First-principles data

DFT-r2SCAN predicts that a neutral vanadium interstitial in alpha-Sr<sub>2</sub>VO<sub>4</sub> (I4/mmm, tetragonal) (35-atom cell) has a density of states within about 0.4 eV of the Fermi level of 0.212 states/eV per atom, a spin polarisation near the Fermi level of 98.07 %, a net spin moment of the cell of 10 μB and a largest spin moment on one atom of 1.430 μB.